DFT results

[PBEsol on HSE06 geometries] zincblende gallium(III) arsenide [#216], Ir substituting for Ga (Ir_Ga), charge +1, spin 1/2, about C3v symmetry, nucleus: Ga with 4 As at 2.45 to 2.46 Å, 8.07 Å from the atom with the most spin, mean of 3 alike (remark: sensitive to the k-mesh; rough, as it's sensitive to the k-mesh; the isotropic part lacks core polarization): gallium-69 contact hyperfine constant = 34.4 MHz, ⁶⁹Ga anisotropic hyperfine parameter b (A∥ = a + 2b) = 0.97 MHz
[hybrid DFT (HSE06)] β-gallia [#12], C substituting for O (C_O), charge -1, spin 1/2, on the O site with 3 Ga at a mean 1.87 Å, about Cs symmetry, nucleus: Ga with 1 C at 1.90 Å and 5 O at 1.97 to 2.24 Å, 1.9 Å from the atom with the most spin (remark: the isotropic part lacks core polarization): gallium-69 contact hyperfine constant = -220 MHz, ⁶⁹Ga anisotropic hyperfine parameter b (A∥ = a + 2b) = 6.52 MHz
[DD-PBE0 on HSE06 geometries] wurtzite gallium(III) nitride [#186], F substituting for N next to F substituting for N (F_N–F_N), charge +1, spin 1/2, about C1 symmetry, nucleus: Ga with 3 N at 1.93 to 1.96 Å, 3.09 Å from the atom with the most spin (remark: this charge is never the stable one; the isotropic part lacks core polarization): gallium-69 contact hyperfine constant = 542 MHz, ⁶⁹Ga anisotropic hyperfine parameter b (A∥ = a + 2b) = 29.0 MHz